Computed values

## alpha-quartz SiO2, defect pair of a Mg-on-Si substitution and a F-on-O substitution, spin-polarized, total moment 1 μB at charge state 0 and 0 μB at charge state -1
DD-r²SCAN results
remark: such barriers missed their lab check, and real ones can be far lower
Marcus capture barrier (hole capture at charge -1): 0.68 eV